The reaction AlMe3 → C3H8Al* + H* (by C-H scission; AlMe3 = trimethylaluminium) at a full inhibitor layer of butanethiol (bound by BuSH → C4H9S* + ½ H2; 5.7 per nm²) on clean ruthenium (0001) surface (in-plane cell area 1.57 nm²) was studied in r²SCAN+rVV10 (remark: other bonds change too; the inhibitors move aside, over an unknown barrier), where its Bader charge of the reacting C atom at the transition state equals -0.32 e and its Bader charge of the reacting H atom at the transition state equals -0.16 e.